{"compound": "amorphous-phase InGaZnO4", "system": "O atom (bonded to 1 Ga and 2 Zn at 1.83 to 1.96 Å), pristine, quenched model 2", "method": "r2SCAN meta-GGA", "remark": "such values missed their lab check; a learned potential made the glass", "¹⁷O C_Q [MHz]": 5.11, "asymmetry parameter η of the electric field gradient tensor": 0.51}
{"compound": "indium zinc oxide (amorphous, 5 In per 1 Zn)", "system": "O atom (bonded to 4 In; to 3 In without the defect; 3.67 Å from the defect) at interstitial H (charge +1; as a hydroxyl; nearest metals Zn at 2.6 Å, In at 2.7 Å, Zn at 2.8 Å, In at 2.9 Å and In at 3.2 Å)", "method": "r2SCAN meta-GGA", "remark": "such values missed their lab check; a learned potential made the glass", "¹⁷O C_Q [MHz]": 3.93, "asymmetry parameter η of the electric field gradient tensor": 0.55}
{"compound": "In-Ga-Zn oxide (amorphous, 4:2:3 metal atomic ratio)", "system": "O atom (bonded to 2 Ga and 1 Zn; 3.86 Å from the defect) at interstitial H (charge -1; as a hydroxyl; nearest metals Zn at 2.4 Å, Ga at 2.5 Å, Zn at 3.0 Å, In at 3.2 Å and Ga at 3.3 Å)", "method": "HSE06 on r2SCAN geometries", "remark": "such values missed their lab check; a learned potential made the glass; it may ionize in a larger cell; metals trap two of the electrons, and in HSE06 such forms are almost never as stable as charge +1; includes a lasting rearrangement of the glass", "¹⁷O C_Q [MHz]": 6.00}
{"compound": "amorphous In-Ga-Zn oxide (In:Ga:Zn = 2:1:1)", "system": "O atom (bonded to 2 In and 1 Ga; 2.36 Å from the defect) at interstitial H (charge +1; as a hydroxyl; nearest metals Zn at 2.4 Å, Ga at 2.5 Å, In at 2.7 Å, Zn at 2.8 Å and Ga at 3.1 Å)", "method": "HSE06 on r2SCAN geometries", "remark": "such values missed their lab check; a learned potential made the glass", "¹⁷O C_Q [MHz]": 5.62}
{"compound": "In-Ga-Zn oxide (amorphous, 2:1:2 metal atomic ratio)", "system": "O atom (bonded to 1 In and 2 Ga; 3.26 Å from the defect) at an O vacancy holding two H (charge +2; as one H on metal and a hydroxyl; the missing O was bonded to 2 In, 1 Ga and 1 Zn; nearest metals Zn at 1.9 Å, In at 2.2 Å, Ga at 2.4 Å, In at 2.6 Å and Zn at 3.2 Å)", "method": "HSE06 on r2SCAN geometries", "remark": "such values missed their lab check; a learned potential made the glass", "¹⁷O C_Q [MHz]": -3.01}
{"compound": "In-Ga-Zn oxide (amorphous, 10:1:1 metal atomic ratio)", "system": "O atom (bonded to 2 In and 1 Ga; to 3 In and 1 Ga without the defect; 2.27 Å from the defect) at an O vacancy (charge 0; the missing O was bonded to 2 In and 1 Ga; nearest metals In at 1.7 Å, In at 1.8 Å, Ga at 2.2 Å, In at 3.6 Å and Zn at 3.8 Å)", "method": "r2SCAN meta-GGA", "remark": "such values missed their lab check; a learned potential made the glass; it may ionize in a larger cell", "¹⁷O C_Q [MHz]": 5.54, "asymmetry parameter η of the electric field gradient tensor": 0.49}
{"compound": "gallium zinc oxide (amorphous, 1 Ga per 2 Zn)", "system": "O atom (bonded to 3 Zn; 2.51 Å from the defect) at an O vacancy (charge +2; the missing O was bonded to 1 Ga and 3 Zn; nearest metals Ga at 2.1 Å, Zn at 2.2 Å, Zn at 2.4 Å, Zn at 3.1 Å and Zn at 3.1 Å)", "method": "HSE06 on r2SCAN geometries", "remark": "such values missed their lab check; a learned potential made the glass", "¹⁷O C_Q [MHz]": 4.79}
{"compound": "In-Ga-Zn oxide (amorphous, 1:3:2 metal atomic ratio)", "system": "O atom (bonded to 3 Ga; 2.88 Å from the defect) at an O vacancy (charge +2; the missing O was bonded to 1 In and 2 Ga; nearest metals Ga at 2.3 Å, In at 2.3 Å, Ga at 2.8 Å, Ga at 3.2 Å and Ga at 3.2 Å)", "method": "r2SCAN meta-GGA", "remark": "such values missed their lab check; a learned potential made the glass", "¹⁷O C_Q [MHz]": 4.98, "asymmetry parameter η of the electric field gradient tensor": 0.31}
{"compound": "amorphous-phase Ga2O3", "system": "O atom (bonded to 3 Ga at 1.83 to 2.07 Å), pristine, quenched model 1", "method": "r2SCAN meta-GGA", "remark": "such values missed their lab check; a learned potential made the glass", "¹⁷O C_Q [MHz]": 6.82, "asymmetry parameter η of the electric field gradient tensor": 0.12}
{"compound": "In-Ga-Zn oxide (amorphous, 2:2:1 metal atomic ratio)", "system": "O atom (bonded to 2 In and 1 Ga at 1.81 to 2.20 Å), pristine, quenched model 8", "method": "HSE06 on r2SCAN geometries", "remark": "such values missed their lab check; a learned potential made the glass", "¹⁷O C_Q [MHz]": 6.63}
{"compound": "amorphous-phase In2O3", "system": "O atom (bonded to 3 In at 2.10 to 2.26 Å), pristine, quenched model 2", "method": "r2SCAN with semicore states", "remark": "such values missed their lab check; a learned potential made the glass", "¹⁷O C_Q [MHz]": 5.60}
{"compound": "indium gallium oxide (amorphous, 3 In per 1 Ga)", "system": "O atom (bonded to 2 In and 1 Ga; to 3 In and 1 Ga without the defect; 2.32 Å from the defect) at an O vacancy (charge +2; the missing O was bonded to 1 In and 2 Ga; nearest metals Ga at 2.0 Å, Ga at 2.1 Å, In at 2.2 Å, Ga at 3.2 Å and In at 3.2 Å)", "method": "r2SCAN meta-GGA", "remark": "such values missed their lab check; a learned potential made the glass; the sign means little, as η is near 1", "¹⁷O C_Q [MHz]": 4.17, "asymmetry parameter η of the electric field gradient tensor": 0.90}
{"compound": "indium zinc oxide (amorphous, 1 In per 2 Zn)", "system": "O atom (bonded to 1 In and 2 Zn; to 2 In and 2 Zn without the defect; 3.48 Å from the defect) at interstitial H (charge -1; as a hydroxyl; nearest metals Zn at 2.3 Å, Zn at 2.4 Å, Zn at 2.5 Å, In at 2.8 Å and Zn at 3.0 Å)", "method": "LAK on r2SCAN geometries", "remark": "such values missed their lab check; a learned potential made the glass; metals trap two of the electrons, and in HSE06 such forms are almost never as stable as charge +1", "¹⁷O C_Q [MHz]": 3.19}
{"compound": "amorphous In-Ga-Zn oxide (In:Ga:Zn = 3:1:2)", "system": "O atom (bonded to 3 In and 1 Zn at 1.98 to 2.23 Å), defect-free, quenched sample 3", "method": "r2SCAN with semicore states", "remark": "such values missed their lab check; a learned potential made the glass", "¹⁷O C_Q [MHz]": -1.89}
{"compound": "In-Ga-Zn oxide (amorphous, 1:2:1 metal atomic ratio)", "system": "O atom (bonded to 1 In, 1 Ga and 2 Zn at 1.96 to 2.17 Å), pristine, quenched model 2", "method": "LAK on r2SCAN geometries", "remark": "such values missed their lab check; a learned potential made the glass", "¹⁷O C_Q [MHz]": 3.41}
{"compound": "indium zinc oxide (amorphous, 1 In per 3 Zn)", "system": "O atom (bonded to 4 Zn; 3.56 Å from the defect) at interstitial H (charge +1; as a hydroxyl; nearest metals Zn at 2.3 Å, Zn at 2.4 Å, Zn at 2.5 Å, Zn at 2.6 Å and Zn at 2.7 Å)", "method": "HSE06 on r2SCAN geometries", "remark": "such values missed their lab check; a learned potential made the glass", "¹⁷O C_Q [MHz]": -2.27}